Computed values

Crystal & Space group & Functional & Result \\
\hline
La4 Mn1 O1 S6 & P63mc & DFT (r2SCAN) & O NQCC (absolute value) 0.542 MHz; highest nuclear quadrupole resonance frequency of oxygen 0.163 MHz \\
In1 Ni2 Sr2 & C2/c & DFT (r2SCAN) & Ni NQCC (absolute value) 2.56 MHz; highest nuclear quadrupole resonance frequency of nickel 1.35 MHz; electric field gradient V_zz at In -4.19 ×10²¹ V/m²; indium electric field gradient (EFG) asymmetry parameter 0.08; In NQCC (absolute value) 78.3 MHz; highest nuclear quadrupole resonance frequency of indium 13.0 MHz \\
Cu1 Pt2 Ta1 & Pmmn & DFT (r2SCAN) & Cu NQCC (absolute value) 11.6 MHz; highest nuclear quadrupole resonance frequency of copper 5.89 MHz \\
TiAuZn4 & P6/mmm & DFT (r2SCAN) & Zn NQCC (absolute value) 14.4 MHz; highest nuclear quadrupole resonance frequency of zinc 4.31 MHz \\
Br1 In2 Li1 S3 & R-3m & DFT (r2SCAN) & S NQCC (absolute value) 7.77 MHz; highest nuclear quadrupole resonance frequency of sulfur 3.90 MHz; electric field gradient V_zz at Br 3.34 ×10²¹ V/m²; bromine electric field gradient (EFG) asymmetry parameter 0.00; Br NQCC (absolute value) 25.0 MHz; highest nuclear quadrupole resonance frequency of bromine 12.5 MHz \\
Ba2 K1 Se5 U1 & Immm & r2SCAN+rVV10 & Ba NQCC (absolute value) 34.7 MHz; highest nuclear quadrupole resonance frequency of barium 17.6 MHz \\
Sr2MnPt4Si3 & P-4m2 & DFT (r2SCAN) & Mn NQCC (absolute value) 30.5 MHz; highest nuclear quadrupole resonance frequency of manganese 9.14 MHz \\
Fe1 Ga1 O6 Ru1 & P-31c & r2SCAN+U & O NQCC (absolute value) 2.50 MHz; highest nuclear quadrupole resonance frequency of oxygen 0.678 MHz \\
Cr2 O8 Sr1 Zn1 & R-3 & DFT (r2SCAN) & Zn NQCC (absolute value) 1.80 MHz; highest nuclear quadrupole resonance frequency of zinc 0.540 MHz; electric field gradient V_zz at Cr 2.72 ×10²¹ V/m²; chromium electric field gradient (EFG) asymmetry parameter 0.00; Cr NQCC (absolute value) 9.86 MHz; highest nuclear quadrupole resonance frequency of chromium 4.93 MHz \\
Bi1 O8 P2 Sc1 & P-3m1 & DFT (r2SCAN) & Sc NQCC (absolute value) 15.9 MHz; highest nuclear quadrupole resonance frequency of scandium 3.40 MHz; electric field gradient V_zz at P -2.61 ×10²¹ V/m²; phosphorus electric field gradient (EFG) asymmetry parameter 0.00 \\
Cu1 In1 S3 Zr1 & P21/m & DFT (r2SCAN) & In NQCC (absolute value) 37.4 MHz; highest nuclear quadrupole resonance frequency of indium 5.76 MHz; electric field gradient V_zz at Zr -2.65 ×10²¹ V/m²; zirconium electric field gradient (EFG) asymmetry parameter 0.61; Zr NQCC (absolute value) 11.3 MHz; highest nuclear quadrupole resonance frequency of zirconium 3.18 MHz \\
RbLiTlSe2 & C2/m & r2SCAN+rVV10 & Li NQCC (absolute value) 0.088 MHz; highest nuclear quadrupole resonance frequency of lithium 0.046 MHz; electric field gradient V_zz at Tl 21.5 ×10²¹ V/m²; thallium electric field gradient (EFG) asymmetry parameter 0.48 \\
Bi2 Cu2 O2 S1 Te1 & P4mm & DFT (r2SCAN) & O NQCC (absolute value) 0.957 MHz; highest nuclear quadrupole resonance frequency of oxygen 0.282 MHz; electric field gradient V_zz at Te 14.3 ×10²¹ V/m²; tellurium electric field gradient (EFG) asymmetry parameter 0.00; electric field gradient V_zz at S -2.33 ×10²¹ V/m²; sulfur electric field gradient (EFG) asymmetry parameter 0.00 \\
Sc2Hf2BiSb & I4mm & DFT (r2SCAN) & Bi NQCC (absolute value) 56.5 MHz; highest nuclear quadrupole resonance frequency of bismuth 9.42 MHz; electric field gradient V_zz at Sb -1.32 ×10²¹ V/m²; antimony electric field gradient (EFG) asymmetry parameter 0.00; Sb NQCC (absolute value) 17.4 MHz; highest nuclear quadrupole resonance frequency of antimony 5.21 MHz \\
F10 Sr1 Ti2 & C2/c & DFT (r2SCAN) & Ti NQCC (absolute value) 15.6 MHz; highest nuclear quadrupole resonance frequency of titanium 3.01 MHz \\
Ag1 Br6 Sb1 Tl2 & P21/c & r2SCAN+rVV10 & Sb NQCC (absolute value) 11.6 MHz; highest nuclear quadrupole resonance frequency of antimony 3.42 MHz \\